Calculated properties

[PBEsol on r2SCAN+rVV10 geometries] free-standing (100) slab of polar orthorhombic (Pca21) HfO2 with 6 cation layers, polar axis c, 1×2 cell, bare, doped with 1 La for Hf and 1 interstitial H per 51 Å² cell, dopants in the second cation layer (remark: the same calculation in r2SCAN+rVV10 missed its lab check; includes a lasting rearrangement of the host; includes a move of the H to the surface; the doped film is only metastable with the dopants in the middle): E_seg(La) relative to mid-slab sites (negative if the segregated site is preferred) = -0.428 eV per La
[LDA on r2SCAN+rVV10 geometries] free-standing (-111) slab of monoclinic (P21/c) Hf0.5Zr0.5O2 with 6 cation layers, Hf and Zr in alternate planes, bare, doped with 1 La for Hf and 1 interstitial H per 44 Å² cell, dopants in the second cation layer (remark: the same calculation in r2SCAN+rVV10 missed its lab check): E_seg(La) relative to mid-slab sites (negative if the segregated site is preferred) = -0.003 eV per La
[LDA on r2SCAN+rVV10 geometries] free-standing (-111) slab of monoclinic (P21/c) ZrO2 with 6 cation layers, 2 Zr of the second cation layer replaced by La, with 1 O vacancy, per 44 Å² cell, no adsorbates (remark: the same calculation in r2SCAN+rVV10 missed its lab check): E_seg(La) relative to mid-slab sites (negative if the segregated site is preferred) = -0.335 eV per La